| formula | space group | system | method | remark | result |
|---|---|---|---|---|---|
| orthorhombic intermetallic TiMo5IrAg | Pmm2 | Pt incorporated on the Ag sublattice, sublattice concentration 1/4 | MS0 | doubtful: it includes the strain energy of another functional's geometry | substitutional energy -2.25 eV |
| Pb2Cd6Se4Te3S | Fmm2 | - | PET-OMat-S (machine-learned potential) | - | E_form -0.48 eV atom⁻¹ |
| Zr4CN | I41md | - | PBEsol | - | bulk elastic modulus 176 GPa |
| triclinic intermetallic Mg2Sc3Ag3 | P-1 | neutral Ag-on-Mg antisite defect, supercell of 32 atoms | rMS-RPBEl | - | electronic density of states near the Fermi level (within about 0.4 eV) 0.733 states/eV per atom |